Simulation summary

With r2SCAN with a full core hole, we obtain for the O atom (of those within 4 Å) whose 1s level changes most at an O vacancy (charge 0) in glassy InGaZnO4 (remark: such values missed their lab check; a learned potential made the glass; some sites may ionize in a larger cell; some sites include a lasting rearrangement of the glass) an onset of the O K-edge absorption (where the cross-section reaches 0.25 Mb, with 1 eV broadening, calibrated to ZnO's measured peak, mean over the 6 sites where it's bonded to 2 In and 1 Ga) of 531.55 eV, an onset of the O K-edge absorption (where the cross-section reaches 0.25 Mb, with 1 eV broadening, calibrated to ZnO's measured peak, mean over the 8 sites where it's bonded to 2 In, 1 Ga and 1 Zn) of 531.72 eV, an onset of the O K-edge absorption (where the cross-section reaches 0.25 Mb, with 1 eV broadening, calibrated to ZnO's measured peak, mean over the 3 sites where it's bonded to 2 In and 2 Zn) of 531.54 eV, an onset of the O K-edge absorption (where the cross-section reaches 0.25 Mb, with 1 eV broadening, calibrated to ZnO's measured peak, mean over the 3 sites where it's bonded to 3 In and 1 Ga) of 531.53 eV, an onset of the O K-edge absorption (where the cross-section reaches 0.25 Mb, with 1 eV broadening, calibrated to ZnO's measured peak, mean over the 4 sites where it's bonded to 1 In and 2 Ga) of 531.66 eV and an onset of the O K-edge absorption (where the cross-section reaches 0.25 Mb, with 1 eV broadening, calibrated to ZnO's measured peak, mean over the 7 sites where it's bonded to 1 In, 1 Ga and 1 Zn) of 531.62 eV.